First-principles data

Within r2SCAN molecular dynamics, one impact of a neutral 8 eV He atom on bare W(100) (incident along the normal, on a line that passes 0.70 Å from W at the top and 1.57 Å from W 1.5 Å below the top, slab at 0 K) (remark: one trajectory, not a mean) is found to have a d_max(He) below the top atom of the target (negative above it) of -0.98 angstrom, a closest approach d_min of the incident particle to any W atom of 1.29 angstrom and a max. recoil energy (target W atoms) of 0.34 eV.
Within r2SCAN molecular dynamics, one impact of a neutral 25 eV He atom on 1L-MoS2 (incident along the normal, aimed at a point 0.1 Å from the highest Mo atom, on a line that passes 1.77 Å from S at the top and 1.80 Å from S at the top, slab at 0 K) (remark: one trajectory, not a mean) is found to have a d_max(He) below the top atom of the target (negative above it) of 0.58 angstrom, a closest approach d_min of the incident particle to any Mo atom of 0.99 angstrom, a closest approach d_min of the incident particle to any S atom of 1.78 angstrom, a max. recoil energy (target S atoms) of 0.49 eV and a max. recoil energy (target Mo atoms) of 2.91 eV.